Computed values

When rhombohedral MoS2(0001)/hexagonal CaTa4O11(10-12) is calculated with r2SCAN+rVV10, the interface separation energy is 0.385 J/m2. We ran r2SCAN+rVV10 on bcc Nb(100)/monoclinic ZrO2(110), lattice match 3 (remark: this method failed a lab check: work of separation) and found that its interface separation energy is 2.16 J/m2. When cubic Cu3Au(100)/pyrochlore Bi2Ru2O7(100) is calculated with r2SCAN+rVV10, the interface separation energy is 1.71 J/m2 and the d_min (film–substrate) is 1.93 angstrom. We ran r2SCAN+rVV10 on cubic RbCaF3(100)/tetragonal SnO2(100) and found that its interface separation energy is 0.896 J/m2, its d_min (film–substrate) is 2.11 angstrom and its interface dipole barrier is -2.78 eV. We ran r2SCAN+rVV10 on fcc Cu(111)/rhombohedral Ba3Nb2O8(0001) (remark: this method failed a lab check: work of separation) and found that its interface separation energy is 0.461 J/m2. We ran r2SCAN+rVV10 on cubic ZrN(100)/orthorhombic BaTiO3(100) (remark: this method failed a lab check: work of separation) and found that its interface separation energy is 1.97 J/m2. When hexagonal Re(10-10)/orthorhombic MgTe2O5(010) is calculated with r2SCAN+rVV10 (remark: this method failed a lab check: work of separation), the interface separation energy is 2.42 J/m2. When P-3m1 CaMg2Sb2(0001) on R3m Sb2TeSe2(0001) is calculated with r2SCAN+rVV10, the interface separation energy is 0.389 J/m2 and the d_min (film–substrate) is 3.09 angstrom. When bcc W(111)/hexagonal NiSb(0001) is calculated with r2SCAN+rVV10, the interface separation energy is 3.84 J/m2, the d_min (film–substrate) is 2.35 angstrom and the interfacial contact potential is -0.348 eV. When tetragonal Co2B(110)/fcc Rh(111) is calculated with r2SCAN+rVV10, the interface separation energy is 4.87 J/m2, the d_min (film–substrate) is 2.38 angstrom and the interfacial contact potential is -0.236 eV. When fcc Al(111)/WC-type ZrTe(11-20), lattice match 4 is calculated with r2SCAN+rVV10, the interface separation energy is 1.54 J/m2, the d_min (film–substrate) is 2.73 angstrom and the interfacial contact potential is 0.500 eV. When cubic ZrO2(111)/rhombohedral GeSb2Te4(0001) is calculated with r2SCAN+rVV10, the interface separation energy is 0.359 J/m2, the d_min (film–substrate) is 2.96 angstrom and the interface dipole barrier is 0.209 eV.